Computed values

When substitutional Ge on the Al site at the Σ3 (111)[1-10] symmetric tilt grain boundary of CsCl-type RhAl (solute concentration at the boundary of 1 atom/0.61 nm²) is calculated with GGA-PBEsol (remark: not checked against measurements; the fracture surfaces are metastable), the free-surface minus interface segregation energy per solute atom (Rice-Wang, negative = embrittling), with the most stable site on either fracture surface is -0.98 eV.
We ran r²SCAN on Fe at the coincidence interface of Ru(0001) with β-Si3N4(0001) (one solute atom per 1.58 nm², matched at 25:3 surface cells, rotated by 30°, Si3N4 strained by 2.6% and 2.6%) (remark: this method missed its lab check; an idealized interface, with no sites tried inside the Si3N4; the fracture surfaces are metastable) and found that its Rice-Wang change in cleavage work per impurity atom (negative when embrittling), impurity left on the Ru side of the cleaved interface is 0.07 eV and its Δ(2γ_int), solute on the Ru fracture surface is 0.01 J/m².
When Cl impurity at the Σ9 (114)[1-10] symmetric tilt grain boundary in body-centered cubic W (solute concentration at the boundary of 1 atom/0.85 nm²) is calculated with r²SCAN (remark: only its sign was checked against measurements), the free-surface minus interface segregation energy per solute atom (Rice-Wang, negative = embrittling), with the most stable site on either fracture surface is -4.70 eV and the ΔW_sep (solute at its lowest-energy fracture-surface site) is -0.88 J/m².
We ran RPBE on Ru replacing Ni at the Σ5 (310) symmetric tilt boundary about [001] in fluorite-structured NiSi2 (solute concentration at the boundary of 1 atom/0.92 nm²) (remark: not checked against measurements; the fracture surfaces are metastable; the cut leaves faces that lie above the crystal's plain ones) and found that its Rice-Wang change in cleavage work per impurity atom (negative when embrittling), impurity left in place on cleavage is 0.88 eV.
We ran RPBE on W substituting for Co at the coincidence interface of Si-terminated CoSi2(111) with Ta-terminated WC-type TaN(0001) (one solute atom per 0.86 nm², matched at 7:12 surface cells, rotated by 10.9°, TaN strained by -2.2% and -2.2%) (remark: the same calculation in r2SCAN missed its lab check; an idealized interface, with no sites tried inside the TaN; the conductor would break within itself first) and found that its Rice-Wang change in cleavage work per impurity atom (negative when embrittling), impurity left on the CoSi2 side of the cleaved interface is 1.15 eV.
We ran r²SCAN on Br segregant at the Σ3 (111)[1-10] STGB in bcc Mo (solute concentration at the boundary of 1 atom/0.69 nm²) (remark: only its sign was checked against measurements) and found that its free-surface minus interface segregation energy per solute atom (Rice-Wang, negative = embrittling), with the most stable site on either fracture surface is -5.05 eV and its ΔW_sep (solute at its lowest-energy fracture-surface site) is -1.18 J/m².